Calculated properties

Crystal, Case, Functional, Remark, Result
a-SiO2 with an OH site density of 4.1 sites/nm², "reaction C4H12NSi* + H2 → C4H13NSi + H* at a full inhibitor layer of bis(dimethylamino)dimethylsilane (bound by SiMe2(NMe2)2 + H* → SiC4H12N* + C2H7N; 2.1 per nm²), supercell area 1.45 nm², p_gas = 10 Pa", transition-state theory on HSE06-D3(BJ)//r²SCAN+rVV10, r2SCAN+rVV10 missed its lab check on layers' densities and losses; one patch of a glass that a learned potential made; the slab has a lower form, "Arrhenius activation energy of the reaction from the adsorbed state at 250 °C 2.58 eV; log10 of the first-order rate constant for reaction of the adsorbed species, in s⁻¹, at 250 °C -13.5; base-10 logarithm of the reverse rate coefficient in s⁻¹ at 250 °C -3.0; Arrhenius-form activation energy for release of the gaseous product from the surface at 250 °C 0.65 eV; log10[k_des(product) (s⁻¹)] at 250 °C 10.9; log10 of the reactive sticking coefficient at 250 °C -27.1"
amorphous InGaZnO4 (cooled at 270 K/ps), "Ga atom (bonded to 4 O; 3.30 Å from the defect) at an O vacancy (charge +2; the missing O was bonded to 1 In, 1 Ga and 1 Zn; nearest metals In at 1.9 Å, Zn at 2.0 Å, Ga at 2.5 Å, Ga at 3.1 Å and Ga at 3.3 Å)", r²SCAN, such values missed their lab check; a learned potential made the glass, ⁷¹Ga QCC (C_Q) 26.3 MHz; η (EFG) 0.08